First-principles data

Task: estimate the HSE result for the (20-1) face of CaSb2F8 in No. 12 (top layer F, then F and 2 F, from the bulk band edges).
Answer: electron affinity 2.8 eV

Q: What does r2SCAN+rVV10 give for the (101) face of Ba3Zr2Se7 in No. 139 (top layer a half layer of Ba, then Se, from the bulk band edges)?
A: The electron affinity is 3.9 eV.

Task: estimate the HSE result for the (01-18) surface of HgCdSeS in R3m (ending in HgSe (out of HgCdSeS) over HgCdSeS, from the bulk band edges).
Answer: electron affinity 5.4 eV

Q: What does r²SCAN give for the (20-1) surface of Rb2WO4 in C2/m (ending in Rb over O, from the bulk band edges)?
A: The electron affinity is -0.2 eV.

Q: What does r²SCAN give for the (11-21) face of LiEu4(CN2)3I3 in No. 194 (top layer N, then Eu2I, from the bulk band edges)?
A: The electron affinity is 1.9 eV.

Q: What does r2SCAN+U+rVV10 give for the (010) face of C4H6MnO6 in No. 19 (top layer H, then HO, O, H (out of C2H), a half layer of H, 2 C (out of C2H) and O, from the bulk band edges)?
A: The electron affinity is 2.3 eV.

Task: estimate the r²SCAN result for the (001) face of Hf2Pd2InSb in No. 122 (top layer a half layer of Pd, then Hf2InSb, from the bulk band edges).
Answer: electron affinity 3.8 eV

Q: What does HSE give for the (100) face of Ba2As2S5 in No. 29 (top layer S (out of AsS), then As (out of AsS), S, S, Ba2S, As2S, S, Ba2S, S, S, AsS, AsS, S, S, Ba2S, S, As2S, Ba2S, S, S, AsS, AsS and S, from the bulk band edges)?
A: The electron affinity is 3.6 eV.

Task: estimate the r²SCAN result for the (310) face of Ta2MoO6 in No. 12 (top layer O, then O, TaO and Mo, from the bulk band edges).
Answer: electron affinity 4.2 eV

Task: estimate the r²SCAN result for the (001) surface of MgCdS2 in P-4m2 (ending in half a plane of Cd over S and Mg, from the bulk band edges).
Answer: electron affinity 3.6 eV

Task: estimate the HSE result for the (01-15) face of Ba2CoB6O12 in No. 148 (top layer O, then O and O, from the bulk band edges).
Answer: electron affinity 1.2 eV

Task: estimate the HSE result for the (011) face of yttrium scandate in No. 73 (top layer Y2Sc2O6, then O, from the bulk band edges).
Answer: electron affinity 0.3 eV

Task: estimate the HSE result for the (0001) face of BaB2S4 in No. 167 (top layer Ba, then 3 S, from the bulk band edges).
Answer: electron affinity 3.7 eV

Q: What does r2SCAN+rVV10 give for the (011) surface of Ga2SnSe4 in Cccm (ending in 2 Se over Ga, from the bulk band edges)?
A: The electron affinity is 4.3 eV.

Q: What does HSE give for the (001) face of Li3RhH6 in No. 62 (top layer H, then a half layer of Li and 2 H, from the bulk band edges)?
A: The electron affinity is 2.5 eV.

Q: What does HSE give for the (110) face of ordered CuGaTe1.5Se0.5 in No. 5 (top layer Te, then Ga, from the bulk band edges)?
A: The electron affinity is 3.9 eV.